PET-OMat-S (machine-learned potential) gives Pd2Si [Fm-3m] a lowest ω_opt(Γ) (< 0 if imaginary) of 184.8 1/cm. hybrid DFT (HSE06) gives NaP3O8 [C2/m] an a of 7.575 Å, a lattice parameter b of 4.838 Å, a c-axis length of 7.495 Å, a ρ of 2.949 g/cm³, an average nearest-neighbor distance ⟨dNN⟩ of 1.600 Å and a conventional unit cell angle β of 90.51 degrees. ωB97X gives Tl2AgRhCl6 [Fm-3m] a theoretical smallest valence-to-conduction band gap at the same k-point of 7.299 eV. r2SCAN+SOC gives Lu2Cu2SrPbS6 [Amm2] (ε_[100] = +1.5%, uniaxial) a theoretical smallest valence-to-conduction band gap at the same k-point of 1.869 eV. DFT (PBEsol) gives Ge7Si6C [R3m] (external pressure of 12 GPa) a V/N of 17.7 Å3/atom. DFT-LDA predicts that Ti3Ga5 [Pmmm] (remark: doubtful: it includes the strain energy of another functional's geometry) has a ΔHf of -0.51 eV/atom. PET-OMAD-S (machine-learned potential) predicts that La3AuN3 [P4/mmm] (+1.5% uniaxial strain along [100]) has an E_strain of 1.544 meV/atom and a tension-positive uniaxial stress of 1.780 GPa. DFT (PBEsol) gives Cu3AgZn [C2/c] a ΔHf of 0.01 eV/atom. PBEsol+DMFT gives NiPd2Fe [P4/mmm] a max. long-lived d moment (PM state) of 2.885 Bohr magnetons and a largest equal-time local magnetic moment of any d shell of 3.013 Bohr magnetons. DFT (r2SCAN) predicts that CdZnGe2As4 [I-4] (ε_[001] = +0.8%, uniaxial) has a V/N of 24.0 Å3/atom. DFT (PBEsol) predicts that Tl3NbO4 [I-42m] (remark: without LO-TO splitting) has a highest Γ-point phonon frequency of 787 1/cm. PBE0 predicts that Na2La2BiCl5 [I4/mmm] has a theoretical smallest valence-to-conduction band gap at the same k-point of 1.110 eV. PET-OMAD-S (machine-learned potential) gives Ta2Se3 [P21/m] ((100) biaxial strain, ε = +0.75%) a V/N of 19.6 Å3/atom. DFT (r2SCAN) predicts that HfPdAg [I4mm] (ε_[110] = +1%, uniaxial) has a V/N of 17.6 Å3/atom. DFT (r2SCAN) gives MgV2O5 [Cmcm] (-2.4% uniaxial strain along [001]) a longest O bond length in the first coordination shell of 2.034 Å and a mean lateral strain ε_lat of 0.729 %. DFT (r2SCAN) gives rutile VO2 [P42/mnm] (-0.75% uniaxial strain along [110]) an a of 4.523 Å, a c-axis length of 2.837 Å, a ρ of 4.747 g/cm³, an average nearest-neighbor distance ⟨dNN⟩ of 1.909 Å, a distance from oxygen to the closest atom in its first coordination shell of 1.906 Å and a longest O bond length in the first coordination shell of 1.927 Å. In the lab, unstrained VO2 (C4 (rutile type), P42/mnm) shows a density of 4.65 g/cm³. In the lab, unstrained VO2 (rutile R, P42/mnm) shows a = 4.55, c = 2.86 Å (high-temperature phase). DFT (r2SCAN) predicts that PbCdS2 [P3m1] has an a of 4.197 Å, a c-axis length of 7.853 Å, a ρ of 5.319 g/cm³ and an average nearest-neighbor distance ⟨dNN⟩ of 2.617 Å. hybrid DFT (HSE06) predicts that CaWO4 [I41/a] (+6.75% shear strain between [110] and [001]) has a strong optical absorption onset E_onset at 10 μm⁻¹ of 5.971 eV, a power reflection coefficient at 589 nm of 11.31 %, a RI at 589 nm of 2.013, a 589 nm extinction coefficient of 0.000, a RI at 193 nm of 2.919 and a 193 nm extinction coefficient of 1.056. When unstrained CaWO4 (I41/a) is measured, the refractive index is 1.94 (at 420 nm). DFT (r2SCAN) gives V2CrMo3Mn6 [I4mm] a mean density of states in a window of roughly ±0.4 eV centred on EF of 0.979 states/eV per atom. TASK gives MoWO5 [C2/c] a mean density of states in a window of roughly ±0.4 eV centred on EF of 0.424 states/eV per atom. DFT (r2SCAN) gives ordered MnAl1.5Ga1.5 [P2/m] a magnetic moment of 0.54 μB per atom. DFT-LDA predicts that Ba2SrO3 [C2/m] (C2/m order) has an energy relative to the Immm ordering of -0.628 meV/atom. hybrid DFT (HSE06) gives Sr4TiRuO8 [Cmmm] a maximum local spin moment of 1.509 Bohr magnetons. SevenNet-l3i5 (machine-learned potential) predicts that violarite (FeNi2S4) [Fd-3m] has a ΔHf of -0.39 eV/atom.